DFT results

With r²SCAN, we obtain for CsCl-type RhZn a bulk resistivity at room temperature of 5 uOhm cm. With r²SCAN+rVV10, we obtain for InOBr (indium oxybromide) in Pmmn a F_vib(50 K) of 42 meV atom⁻¹, a F_vib(100 K) of 38 meV atom⁻¹, a F_vib(200 K) of 20 meV atom⁻¹, a F_vib(298 K) of -7 meV atom⁻¹, a F_vib(600 K) of -132 meV atom⁻¹ and a F_vib(1000 K) of -355 meV atom⁻¹. With r²SCAN+rVV10 and r²SCAN, we obtain for C14H10O6U in C2/m a wavenumber of the most intense infrared band of 1493 1/cm, an infrared intensity IIR of the strongest IR-active phonon of 3337 km/mol, a total IR intensity of 11173 km/mol and a highest longitudinal-optic (LO) polar mode frequency of 3208 1/cm. With r²SCAN+U, we obtain for CrWO3 in P21/c a heat capacity per unit mass at constant volume and 298 K of 0.335 J/g·K. Calculations on Nb2NiSe2S4 in C2/m (at 600 K) with r²SCAN+rVV10 yield a κ_lat (a axis) of 1.2 W m⁻¹ K⁻¹, a phonon thermal conductivity along b of 14 W m⁻¹ K⁻¹ and a c-axis lattice thermal conductivity of 6.1 W m⁻¹ K⁻¹. With r²SCAN, we obtain for CaMg2AsP in P3m1 (remark: signs depend on the cell's orientation) a second harmonic generation (SHG) coefficient d33 of -7.30 pm/V, a second harmonic generation (SHG) coefficient d31 of -1.77 pm/V and a second harmonic generation (SHG) coefficient d22 of 1.43 pm/V. With HSE06+SOC, we obtain for hole carriers in Ba2LaSbO6 in C2/m (remark: The holes are so heavy that they may hop rather than move in bands, which the calculation assumes) a (S²σ/τ)_max at T = 300 K of 24 ×10¹⁰ W/(m K² s), a (S²σ/τ)_max at T = 600 K of 28 ×10¹⁰ W/(m K² s) and a (S²σ/τ)_max at T = 900 K of 32 ×10¹⁰ W/(m K² s). With r²SCAN+SOC, we obtain for AgTaS3 in Cmcm (remark: The undoped crystal's own electrons and holes change the coefficient by 10 μV/K or more up to 10¹⁹ per cm³ at 300 K, up to 10²⁰ at 600 K and up to 10²⁰ at 900 K, and the second set's often at heavier doping and lower temperature too. Those values hang on the gap, and on giving electrons and holes the same relaxation time. r2SCAN usually makes a gap too narrow. HSE06 gives these bands a gap of 0.41 eV) a Seebeck coefficient S (undoped, DOS scattering, 300 K) of 2 μV/K, a Seebeck coefficient S (undoped, DOS scattering, 600 K) of 14 μV/K and a Seebeck coefficient S (undoped, DOS scattering, 900 K) of 21 μV/K. Calculations on CdC2H3PO3·H2O in Pmn21 with r²SCAN+rVV10 yield a pressure shift rate of the highest-frequency vibrational mode of -36.7 cm-1/GPa, a mode gamma of the highest-energy phonon of -0.19 and a bulk modulus (K) of 18 GPa. With r²SCAN, we obtain for KBaAsO4 in Pnma an electron–LO-phonon coupling constant αe of 3.47, a polaron binding energy E_pol (electron) of 137 meV, a polaronic electron mass of 0.97 m₀ and an average LO phonon energy of 38 meV. Calculations on TiVO3 in R-3 with PBEsol+U (remark: without LO-TO splitting) yield a highest-frequency Γ mode without LO–TO splitting of 619 1/cm. Calculations on electron transport in SrCu2O2 in I41/amd with r²SCAN+SOC yield a (S²σ/τ)_max at T = 300 K of 12 ×10¹⁰ W/(m K² s), a (S²σ/τ)_max at T = 600 K of 33 ×10¹⁰ W/(m K² s) and a (S²σ/τ)_max at T = 900 K of 58 ×10¹⁰ W/(m K² s).